DFT results

TiCuZnAl (F-43m) / HSE06 hybrid DFT / volume: 14 Å³/atom
Fe3NiB2 (Fmm2) / SevenNet-l3i5 (machine-learned potential) / volume: 9 Å³/atom